Simulation summary

We ran HSE06 on r2SCAN geometries on an O vacancy (charge +1; the missing O was bonded to 3 In and 1 Ga; nearest metals In at 2.0 Å, In at 2.3 Å, In at 2.5 Å, Ga at 2.7 Å and Zn at 3.5 Å) in amorphous InGaZnO4 of low density (4.75 g/cm³) (remark: not checked against measurements; a learned potential made the glass; this form is never the stable one in HSE06) and found that its RMS field spread σB of the whole In, Ga and H EPR hyperfine pattern about its center of gravity is 407.8 mT, its overall ESR hyperfine broadening from In, Ga and H nuclei (standard deviation σ, single dominant nucleus excluded) is 56.6 mT and its participation ratio P of the spin distribution (~170-atom cell, whole cell = 1) is 0.038.
When an O vacancy (charge +1; the missing O was bonded to 2 Ga and 1 Zn; nearest metals Ga at 1.8 Å, Ga at 2.1 Å, Zn at 2.4 Å, Ga at 2.8 Å and Ga at 3.2 Å) in amorphous Ga-Zn oxide (Ga:Zn = 5:1) is calculated with r²SCAN (remark: not checked against measurements; a learned potential made the glass; this form is never the stable one in HSE06), the RMS field spread σB of the whole In, Ga and H EPR hyperfine pattern about its center of gravity is 99.8 mT, the overall ESR hyperfine broadening from In, Ga and H nuclei (standard deviation σ, single dominant nucleus excluded) is 13.1 mT and the participation ratio P of the spin distribution (~170-atom cell, whole cell = 1) is 0.042.
We ran LAK on r2SCAN geometries on interstitial H (charge 0; with a neutral H atom or a hole on O) in Ga2O3 (amorphous) (remark: not checked against measurements; a learned potential made the glass; such forms are almost never the stable ones; some sites aren't minima in HSE06; some sites ionize in HSE06) and found that its average overall EPR linewidth (standard deviation) from In, Ga and H hyperfine interactions for 7 sites is 20.7 mT, its standard deviation σ of the entire electron paramagnetic resonance spectrum due to indium, gallium and hydrogen hyperfine splittings, smallest of 7 sites is 16.5 mT, its rms width of the whole ESR spectrum from In, Ga and H hyperfine splittings (largest of 7 sites) is 24.6 mT and its 1σ variation in the total rms hyperfine broadening of the ESR spectrum by In, Ga and H nuclei over 7 sites is 3.5 mT.
When an O vacancy holding two H (charge +1; as two H on metals; the missing O was bonded to 3 In; nearest metals In at 2.1 Å, In at 2.1 Å, In at 2.2 Å, Zn at 3.3 Å and Zn at 3.4 Å) in non-crystalline In-Zn oxide of metal composition In:Zn = 5:1 is calculated with HSE06 on r2SCAN geometries (remark: not checked against measurements; a learned potential made the glass; the structure isn't a minimum in HSE06; this form is never the stable one in HSE06), the RMS field spread σB of the whole In, Ga and H EPR hyperfine pattern about its center of gravity is 21.4 mT, the overall ESR hyperfine broadening from In, Ga and H nuclei (standard deviation σ, single dominant nucleus excluded) is 15.7 mT and the participation ratio P of the spin distribution (~170-atom cell, whole cell = 1) is 0.029.
We ran r²SCAN on an O vacancy (charge +1; the missing O was bonded to 3 In; nearest metals In at 1.9 Å, In at 2.1 Å, In at 2.7 Å, Zn at 3.2 Å and In at 3.6 Å) in a-InGaZnO (In:Ga:Zn = 3:1:1) (remark: not checked against measurements; a learned potential made the glass; this form is never the stable one in HSE06) and found that its RMS field spread σB of the whole In, Ga and H EPR hyperfine pattern about its center of gravity is 263.5 mT, its overall ESR hyperfine broadening from In, Ga and H nuclei (standard deviation σ, single dominant nucleus excluded) is 156.0 mT and its participation ratio P of the spin distribution (~170-atom cell, whole cell = 1) is 0.055.
When interstitial H (charge 0; as H on metal; nearest metals Zn at 1.9 Å, Zn at 2.2 Å, Zn at 2.7 Å, Zn at 2.7 Å and Zn at 2.9 Å) in non-crystalline In-Zn oxide of metal composition In:Zn = 1:3 is calculated with HSE06 on r2SCAN geometries (remark: not checked against measurements; a learned potential made the glass; this form is never the stable one in HSE06), the RMS field spread σB of the whole In, Ga and H EPR hyperfine pattern about its center of gravity is 20.6 mT, the overall ESR hyperfine broadening from In, Ga and H nuclei (standard deviation σ, single dominant nucleus excluded) is 5.1 mT and the participation ratio P of the spin distribution (~150-atom cell, whole cell = 1) is 0.027.
We ran HSE06 on r2SCAN geometries on interstitial H (charge 0; as H on metal; nearest metals Zn at 1.8 Å, Zn at 2.3 Å, Zn at 2.4 Å, Ga at 2.7 Å and Ga at 2.8 Å) in non-crystalline Ga-Zn oxide of metal composition Ga:Zn = 1:2 (remark: not checked against measurements; a learned potential made the glass; the structure isn't a minimum in HSE06; this form is never the stable one in HSE06) and found that its RMS field spread σB of the whole In, Ga and H EPR hyperfine pattern about its center of gravity is 18.8 mT, its overall ESR hyperfine broadening from In, Ga and H nuclei (standard deviation σ, single dominant nucleus excluded) is 1.7 mT and its participation ratio P of the spin distribution (~160-atom cell, whole cell = 1) is 0.027.
When an O vacancy (charge +1; the missing O was bonded to 1 In, 1 Ga and 2 Zn; nearest metals Ga at 1.7 Å, Zn at 2.2 Å, In at 2.4 Å, Zn at 2.9 Å and Ga at 3.2 Å) in a-InGaZnO (In:Ga:Zn = 1:1:2) is calculated with HSE06 on r2SCAN geometries (remark: not checked against measurements; a learned potential made the glass; this form is never the stable one in HSE06), the RMS field spread σB of the whole In, Ga and H EPR hyperfine pattern about its center of gravity is 64.2 mT, the overall ESR hyperfine broadening from In, Ga and H nuclei (standard deviation σ, single dominant nucleus excluded) is 9.2 mT and the participation ratio P of the spin distribution (~160-atom cell, whole cell = 1) is 0.038.